According to GGA-PBEsol, TiTa₂NbO₈ [Imm2, #44] has an electronic DOS in a window of about ±0.4 eV centered on the Fermi energy of 0.499 states/eV per atom and a spin polarization near the Fermi level of 9.83 %.